DFT results

With r2SCAN ΔSCF, we obtain for a missing O atom in bixbyite In2O3 (charge 0, atom: In with 5 O at 2.12 to 2.24 Å, 2.1 Å from the defect) (remark: such values missed their lab check, which had only other elements; this charge is never the stable one in HSE06) an initial-state term of ΔE_B(In 3d) (defective minus perfect crystal, same site) of 0.40 eV.